Computed values

Compound	Symmetry	System	Theory	Work function Φ [eV]
HoAu3Al7	R-3c	(10-11) surface, ending in AuAl over Ho	r²SCAN	4.03